Computed values

Formula; Symmetry; Case; experiment; Theory; Computed band gap [eV]
MnAsSe₂S₂; P-1; -; -; HSE12s; 0.00
elemental tin; Pa-3; -; Sn (α): band gap 0.0 eV (0 K, direct); hybrid DFT (HSE06); 0.00
SnErGe; Cmcm; -; -; hybrid DFT (HSE06); 0.00
PtNiNb₄; P2/m; -; -; DFT (r2SCAN); 0.00
HfZrGe2O8; Imm2; -; -; TASK; 3.62
antipolar orthorhombic zirconium oxide; -; (010) facet, thickness t = 5.0 Å; bulk ZrO2 (phase not stated): band gap 5.8 eV; DFT (r2SCAN); 4.14
calcium dioxide; Pna2₁; (100) facet, thickness t = 10.5 Å; -; DFT-PBEsol; 2.71
VTaHfC₂; R3m; (11-20) facet, thickness t = 9.3 Å; -; vdW-DF3-opt1; 0.00